With r²SCAN on HSE06 geometries, we obtain for an In–Mg defect pair (InGa–MgGa) in beta-gallia (charge +1, spin 1, on the Ga site with 6 O at a mean 2.00 Å and the Ga site with 6 O at a mean 2.00 Å, about C1 symmetry, nucleus: Mg with 6 O at 1.96 to 2.15 Å, part of the defect, 2.15 Å from the atom with the most spin) a quadrupole coupling eQVzz/h of ²⁵Mg of -9.01 MHz and a net spin on the atom (in its Voronoi cell) of -0.009 electrons.
With PBEsol on HSE06 geometries, we obtain for Mg on Al's site next to Sc on Al's site in wurtzite AlN (P63mc) (charge 0, spin 1/2, about Cs symmetry, nucleus: Mg with 4 N at 1.99 to 2.21 Å, part of the defect, 2.21 Å from the atom with the most spin) a quadrupole coupling eQVzz/h of ²⁵Mg of 16.2 MHz and a net spin on the atom (in its Voronoi cell) of 0.017 electrons.
With r²SCAN on HSE06 geometries, we obtain for a Mg–S defect pair (MgC–SC) in cubic diamond (carbon) (charge -1, spin 1/2, about Cs symmetry, nucleus: Mg with 9 C at 1.80 to 2.34 Å and 1 S at 2.12 Å, part of the defect, 2.12 Å from the atom with the most spin) (remark: this charge is never the stable one; probably depends on the cell's size) a quadrupole coupling eQVzz/h of ²⁵Mg of 32.3 MHz and a net spin on the atom (in its Voronoi cell) of 0.001 electrons.
Calculations on a Mg–H defect pair (Mg_Hf–H_i) in hafnium zirconate (No. 7) (polar orthorhombic phase, Hf and Zr in alternate (001) planes, charge 0, spin 1/2, about C1 symmetry, nucleus: Mg with 7 O at 2.06 to 2.36 Å and 1 H at 2.14 Å, part of the defect, 2.1 Å from the atom with the most spin) with PBEsol on HSE06 geometries (remark: this charge is never the stable one) yield a quadrupole coupling eQVzz/h of ²⁵Mg of 6.98 MHz and a net spin on the atom (in its Voronoi cell) of -0.004 electrons.
With r²SCAN on HSE06 geometries, we obtain for a Ga–vacancy defect pair (GaMg–VO) in periclase (magnesia) (charge 0, spin 1/2, about C4v symmetry, nucleus: Mg with 6 O at 2.03 to 2.12 Å, 4.25 Å from the atom with the most spin, mean of 4 alike) a quadrupole coupling eQVzz/h of ²⁵Mg of -4.21 MHz and a net spin on the atom (in its Voronoi cell) of 0.004 electrons.
Calculations on a Mg–Si defect pair (MgAl–SiAl) in sapphire (aluminium oxide) (charge -1, spin 1/2, about C1 symmetry, nucleus: Mg with 6 O at 1.94 to 2.09 Å, part of the defect, 3.11 Å from the atom with the most spin) with HSE06 (remark: this charge is never the stable one) yield a quadrupole coupling eQVzz/h of ²⁵Mg of 3.54 MHz, a field-gradient asymmetry η of 0.69 and a net spin on the atom (in its Voronoi cell) of 0.001 electrons.
Calculations on a F–Mg defect pair (FO–MgHf) in baddeleyite-type hafnium dioxide (charge 0, spin 1/2, on the O site with 3 Hf at a mean 2.08 Å, about C1 symmetry, nucleus: Mg with 1 F at 2.07 Å and 6 O at 2.13 to 2.40 Å, part of the defect, 2.17 Å from the atom with the most spin) with HSE06 (remark: this charge is never the stable one) yield a quadrupole coupling eQVzz/h of ²⁵Mg of -4.89 MHz, a field-gradient asymmetry η of 0.71, a net spin on the atom (in its Voronoi cell) of -0.003 electrons, a net s spin on the atom (in its PAW sphere) of -0.001 electrons and a net p spin on the atom (in its PAW sphere) of -0.001 electrons.
With PBEsol on HSE06 geometries, we obtain for a Mg–Ta defect pair (MgZr–TaZr) in monoclinic zirconium oxide (charge 0, spin 1/2, about C1 symmetry, nucleus: Mg with 6 O at 2.08 to 2.24 Å, part of the defect, 2.18 Å from the atom with the most spin) (remark: this charge is never the stable one; the sign means little, as η is near 1) a quadrupole coupling eQVzz/h of ²⁵Mg of -4.03 MHz.
Calculations on a Mg–W defect pair (MgZn–WIn) in indium gallium zinc oxide (No. 10) (Ga and Zn ordered in rows, charge +1, spin 1, on the In site with 6 O at a mean 2.19 Å, about C1 symmetry, nucleus: Mg with 5 O at 1.96 to 2.21 Å, part of the defect, 3.57 Å from the atom with the most spin) with DD-PBE0 on HSE06 geometries (remark: sensitive to the k-mesh) yield a quadrupole coupling eQVzz/h of ²⁵Mg of 3.49 MHz and a net spin on the atom (in its Voronoi cell) of 0.001 electrons.
With HSE06, we obtain for a Mg–O defect pair (Mg_Si–O_i) in 4H-carborundum (4H polytype, charge -1, spin 1/2, on the quasi-cubic site of Si, about Cs symmetry, nucleus: Mg with 1 O at 1.94 Å and 4 C at 2.05 to 2.34 Å, part of the defect, 2.34 Å from the atom with the most spin) a quadrupole coupling eQVzz/h of ²⁵Mg of 19.1 MHz, a field-gradient asymmetry η of 0.11, a net spin on the atom (in its Voronoi cell) of 0.020 electrons, a net s spin on the atom (in its PAW sphere) of -0.001 electrons, a net p spin on the atom (in its PAW sphere) of -0.001 electrons and a net d spin on the atom (in its PAW sphere) of 0.006 electrons.
With HSE06, we obtain for a Cd–Mg defect pair (CdGa–MgGa) in wurtzite gallium(III) nitride (No. 186) (charge -1, spin 1/2, about Cs symmetry, nucleus: Mg with 4 N at 2.02 to 2.05 Å, part of the defect, 2.05 Å from the atom with the most spin) a quadrupole coupling eQVzz/h of ²⁵Mg of 7.25 MHz, a field-gradient asymmetry η of 0.34, a net spin on the atom (in its Voronoi cell) of 0.002 electrons, a net s spin on the atom (in its PAW sphere) of -0.002 electrons and a net d spin on the atom (in its PAW sphere) of 0.002 electrons.